RbCsAt2O6 in Pm
functional: r²SCAN
NN At–O separation: 1.94 Å
NN Rb–O separation: 3.12 Å
NN Cs–O separation: 3.16 Å

Rh6MnMo in P4/mmm
functional: r²SCAN
shear modulus of elasticity: 150 GPa
Young's modulus (Y): 376 GPa
Poisson's ratio (μ): 0.25
crystallographic density Dx: 11.5 g/cm3
bulk modulus (K): 255 GPa
AU: 0.45

YErLi2Se4 in P2/m
functional: r²SCAN
mh* normal to the bc plane: 0.36 m₀
m*h,b: 1.8 m₀
effective mass of holes in the c direction: 1.9 m₀

Sn4Cu2Sr3 in C2/m
functional: r²SCAN
volume-specific absorption cross-section σ_abs/V of a small sphere in H₂O (400–700 nm): 15 μm²/μm³
volume-specific absorption cross-section σ_abs/V of a small sphere in H₂O (700–1350 nm): 6.9 μm²/μm³